DFT results

Formula  Symmetry  System  Functional  Remark  Result
Au5Ag6Ga  Immm  -  DFT-r2SCAN  -  volume 17.3 Å³/atom
CaF2-type NiSi2  -  Ag dopant on a Si site, 1 of 16 replaced  BLYP  -  DOS within ~0.4 eV of EF 0.264 states/eV per atom
cubic SnCo2Mn  Fm-3m  Ge dopant on a Co site, 1 of 16 replaced  PBEsol+DMFT  -  largest long-lived d-shell local moment in the paramagnetic state 3.587 Bohr magnetons; maximum equal-time d-shell moment 3.730 Bohr magnetons
orthorhombic AlAg5  Pmmn  -  HISS  -  DOS within ~0.4 eV of EF 0.243 states/eV per atom
tetragonal SnMg2SiAs4  I-4  -  PET-OMAD-S (machine-learned potential)  -  volume 25.4 Å³/atom
trigonal PdSeS  P3m1  P dopant on a S site, 1 of 9 replaced  HSE06+D3(BJ)  -  DOS within ~0.4 eV of EF 0.219 states/eV per atom
monoclinic Al3Ga3ScN7  Cm  -  MS0  doubtful: it includes the strain energy of another functional's geometry  E_f -1.10 eV/atom
tetragonal SnRu5Ti4(110) surface  P4/mmm  slab thickness = 8.7 Å  HISS  -  vacuum work function 4.53 eV